{"formula": "Br₃Cd", "sg": "C2", "xc": "TASK", "hole mass (harmonic mean over directions) [m_e]": 2.231}
{"formula": "MgPb₂SSe₂", "sg": "Cmc2₁", "xc": "AM05", "hole mass (harmonic mean over directions) [m_e]": 0.208}